Computed values

Formula & Symmetry & Method & Shear modulus G [GPa] & Young's modulus of elasticity [GPa] \\
\hline
Zr3Co4Si4 & I4/mmm & DFT-r2SCAN & 118 & 292 \\